A neutral Zr vacancy (site 1 of 2) in HfZr2PtTe8 in P3m1 (36-atom cell) was studied in SOGGA, where its density of states within about 0.4 eV of the Fermi level equals 0.431 states/eV per atom. L12 CrNi3 in Pm-3m was studied in DFT-HSE06, where its density of states within about 0.4 eV of the Fermi level equals 0.590 states/eV per atom, its spin polarisation near the Fermi level equals 20.12 % and its largest spin moment on one atom equals 3.169 μB. Within DFT-r2SCAN, V substituting for Cr in CrRu2Sn in R-3m (1 in 8) (remark: doubtful: the average over energy may be far from the value at the Fermi level itself, and can even change the other way) is found to have a density of states within about 0.4 eV of the Fermi level of 0.492 states/eV per atom. Within DFT-HSE06, tetragonal Y2CuAl7 in P4mm is found to have a density of states within about 0.4 eV of the Fermi level of 0.318 states/eV per atom. trigonal TiMnTe4 in P-3m1 was studied in rVV10, where its density of states within about 0.4 eV of the Fermi level equals 0.659 states/eV per atom, its spin polarisation near the Fermi level equals -10.53 % and its largest spin moment on one atom equals 2.997 μB. Within r2SCAN-L, monoclinic Mo2Sn2Se5S3 in Pm is found to have a density of states within about 0.4 eV of the Fermi level of 0.388 states/eV per atom. orthorhombic Ta5W in Cmmm was studied in DFT-PBEsol, where its density of states within about 0.4 eV of the Fermi level equals 1.114 states/eV per atom. Within r2SCAN+SOC, Cr substituting for W in W3Ag in Pm-3m (1 in 24) is found to have a density of states within about 0.4 eV of the Fermi level of 0.592 states/eV per atom. Within r2SCAN-L, neutral Va(Se) (site 2 of 3) in triclinic TiSn3S5Se3 in P1 (24-atom supercell) is found to have a density of states within about 0.4 eV of the Fermi level of 0.174 states/eV per atom. monoclinic Ta3W3Mo in Cm was studied in DFT-PBEsol, where its density of states within about 0.4 eV of the Fermi level equals 0.623 states/eV per atom. Within HISS, Fe(Co) in orthorhombic CoGaGe in Pnma (1/8 substitution) is found to have a density of states within about 0.4 eV of the Fermi level of 0.353 states/eV per atom. Cl(O) in hexagonal ScO in P63/mmc (1/18 substitution) was studied in DFT-r2SCAN, where its density of states within about 0.4 eV of the Fermi level equals 0.338 states/eV per atom.